Calculated properties

| compound | symmetry | method | bulk modulus [GPa] |
|---|---|---|---|
| Ni2Cd3 | P-3m1 | PBEsol | 102 |
| BaPdInSn | R3m, #160 | PET-OMat-S (machine-learned potential) | 43 |